First-principles data

Crystal & Space group & System & Theory & Result \\
\hline
ordered Si$_{0.5}$Sn$_{0.5}$ & P$\bar{3}$m1 & - & PBE & lowest zone-center optical phonon frequency (negative if imaginary) 51.36 1/cm \\
CuPt-ordered Ga2PAs & R3m & -1% biaxial strain in the (0001) plane & GFN1-xTB (tight binding) & lowest zone-center optical phonon frequency (negative if imaginary) 58.49 1/cm \\
PbGeSeS$_{3}$ & P1 & - & PET-MAD-S 1.6 (machine-learned potential) & lowest zone-center optical phonon frequency (negative if imaginary) 55.01 1/cm \\
AlInO$_{3}$ & R3 & - & SevenNet-l3i5 (machine-learned potential) & lowest zone-center optical phonon frequency (negative if imaginary) 107.3 1/cm \\
AlCuNb$_{2}$ & Pmmm & +1% biaxial strain parallel to (001) & PET-MAD-S 1.6 (machine-learned potential) & lowest zone-center optical phonon frequency (negative if imaginary) 51.63 1/cm \\
Al$_{2}$Ru & I4/mmm & -0.5% biaxial strain parallel to (001) & PBEsol & lowest zone-center optical phonon frequency (negative if imaginary) 253.8 1/cm \\
ordered Cs$_{0.5}$K$_{0.5}$F & P4/mmm & lattice parameters set to CsRbF$_{2}$ values & PET-MAD-S 1.6 (machine-learned potential) & lowest zone-center optical phonon frequency (negative if imaginary) -57.23 1/cm \\
AlScLa$_{2}$O$_{6}$ & P$\bar{6}$m2 & - & MACE-MPA-0 (machine-learned potential) & lowest zone-center optical phonon frequency (negative if imaginary) -162.7 1/cm \\
ordered Sn$_{0.5}$Ge$_{0.5}$O$_{2}$ & - & nanosheet, uniaxial strain ε$_{xx}$ = +1.6%, x ∥ shortest lattice vector & PET-MAD-S 1.6 (machine-learned potential) & lowest zone-center optical phonon frequency (negative if imaginary) 126.1 1/cm \\
Li2HgBi & F-43m & - & PBEsol & lowest zone-center optical phonon frequency (negative if imaginary) 62.38 1/cm \\
Ni$_{3}$MnN & P4/mmm & - & SevenNet-l3i5 (machine-learned potential) & lowest zone-center optical phonon frequency (negative if imaginary) -286.4 1/cm \\
ordered ZnS$_{0.5}$Se$_{0.5}$ & P3m1 & +1% biaxial strain parallel to (0001) & PBE & lowest zone-center optical phonon frequency (negative if imaginary) 60.98 1/cm; mean high-frequency relative permittivity 6.525; orientationally averaged refractive index in the long-wavelength limit 2.554 \\
ordered Ta$_{0.25}$Nb$_{0.75}$P & C2 & -3% biaxial strain parallel to (001) & PBEsol & lowest zone-center optical phonon frequency (negative if imaginary) 144.4 1/cm \\
BAs & P-6m2 & - & rev-vdW-DF2 & lowest zone-center optical phonon frequency (negative if imaginary) 28.46 1/cm \\
TiTaN$_{2}$ & P$\bar{6}$ & - & MACE-MPA-0 (machine-learned potential) & lowest zone-center optical phonon frequency (negative if imaginary) 98.65 1/cm \\
ordered Ti$_{0.5}$Hf$_{0.5}$Se$_{2}$ & Imma & - & PBE & lowest zone-center optical phonon frequency (negative if imaginary) -81.43 1/cm \\
B$_{3}$PAs$_{2}$ & Imm2 & +0.8% biaxial strain parallel to (100) & GFN1-xTB (tight binding) & lowest zone-center optical phonon frequency (negative if imaginary) 171.7 1/cm \\
rutile GeO$_{2}$ & - & under an applied pressure of 12 GPa & rigid-ion Morse (force field) & lowest zone-center optical phonon frequency (negative if imaginary) 230.8 1/cm \\
hexagonal GaN & - & -3% biaxial strain parallel to (11$\bar{2}$0) & PBE & lowest zone-center optical phonon frequency (negative if imaginary) 132.2 1/cm \\
MoTi & Cmmm & uniaxial strain ε = -0.5% along [010] & SevenNet-l3i5 (machine-learned potential) & lowest zone-center optical phonon frequency (negative if imaginary) 109.0 1/cm \\
AlAgSSe & R3m & +3% equibiaxial strain in (0001), other strain components zero & PET-OMAD-S+D3(BJ) (machine-learned potential) & lowest zone-center optical phonon frequency (negative if imaginary) 52.08 1/cm \\
PbSiGe2 & R3m & - & PET-OMat-S (machine-learned potential) & lowest zone-center optical phonon frequency (negative if imaginary) 41.68 1/cm \\
CdBaF$_{4}$ & R$\bar{3}$m & - & PET-MAD-S 1.6 (machine-learned potential) & lowest zone-center optical phonon frequency (negative if imaginary) 50.55 1/cm \\
h-Al$_{2}$Ti & - & +2% [010] uniaxial strain, lateral dimensions fixed & EAM (force field) & lowest zone-center optical phonon frequency (negative if imaginary) 188.1 1/cm \\
MoNb$_{2}$GeSi$_{5}$ & Cm & - & PET-OMat-S (machine-learned potential) & lowest zone-center optical phonon frequency (negative if imaginary) 140.2 1/cm \\
PbGe7 & Pmm2 & - & GFN1-xTB (tight binding) & lowest zone-center optical phonon frequency (negative if imaginary) 32.42 1/cm \\
Ge$_{2}$Si & I$\bar{4}$m2 & +2% equibiaxial strain in (110), other strain components zero & PBEsol & lowest zone-center optical phonon frequency (negative if imaginary) 81.08 1/cm \\
ScCrH2 & Pmmm & +1% uniaxial strain along [001] & PBEsol & lowest zone-center optical phonon frequency (negative if imaginary) 165.7 1/cm \\
ordered InAs$_{0.25}$Sb$_{0.75}$ & P$\bar{4}$3m & lattice parameters set to Ga$_{4}$AsSb$_{3}$ values & PBEsol & lowest zone-center optical phonon frequency (negative if imaginary) -44.30 1/cm \\
ScH$_{2}$ & Fm$\bar{3}$m & lattice parameters set to LuH$_{2}$ values & SevenNet-l3i5 (machine-learned potential) & lowest zone-center optical phonon frequency (negative if imaginary) 764.1 1/cm \\
Al$_{3}$AgLa & I4mm & lattice parameters set to LaCuAl$_{3}$ values & PBE & lowest zone-center optical phonon frequency (negative if imaginary) 95.05 1/cm \\
Mg3Zn2O5 & R-3m & - & MACE-MPA-0 (machine-learned potential) & lowest zone-center optical phonon frequency (negative if imaginary) 88.50 1/cm \\